First-principles data

Q: What does DFT-PBEsol give for C substituting for N in AlN (Fm-3m) (6.25% C) (remark: doubtful)?
A: The total spin moment per cell is 0.341 Bohr magnetons and the largest local spin magnetic moment μ_spin is 0.066 Bohr magnetons.

Task: estimate the DFT-PBEsol result for the (11-20) face of ordered In0.5Ga0.25Al0.25P (P3m1, No. 156) (10.1 Å thick).
Answer: ionisation energy 5.37 eV

Task: estimate the DFT (LDA) result for the (100) surface of ZrO2 (P42/nmc) (9.0 Å film).
Answer: calculated energy band gap 2.83 eV
As measured, bulk ZrO2 (tetragonal, P42/nmc) has a band gap of 5.8 eV.

Task: estimate the DFT (LDA) result for the (11-20) face of Ag2Cu3Cl4Br (R3m, No. 160) (5.9 Å thick).
Answer: ionisation energy 5.81 eV

Task: estimate the MACE-MPA-0 (machine-learned potential) result for the (100) face of TiWO5 (Pmn21, No. 31) (5.7 Å thick).
Answer: surface energy 0.59 J/m^2

Task: estimate the DFT-r2SCAN result for the (100) face of ThCr2Si2-type LaPd2As2 (6.5 Å thick).
Answer: work function φ 3.92 eV

Task: estimate the vdW-DF result for a neutral vacancy on the Mg sublattice (VMg) (site 1 of 3) in ordered Mg0.5Cd0.5S0.5Se0.5 (Pmm2, No. 25) (24-atom host supercell) (remark: doubtful: the moment doesn't fit the electron count, so bands are partly filled on this k-mesh).
Answer: total spin moment per cell 1.224 Bohr magnetons and largest local spin magnetic moment μ_spin 0.260 Bohr magnetons

Task: estimate the DFT-PBEsol result for ordered Mg0.5Cd0.25Zn0.25O (P3m1, No. 156).
Answer: a 3.323 Å, c-axis length 10.75 Å, theoretical density 4.690 g/cm^3, average distance from each atom to its closest neighbor 1.992 Å and shortest interatomic distance d_min 1.956 Å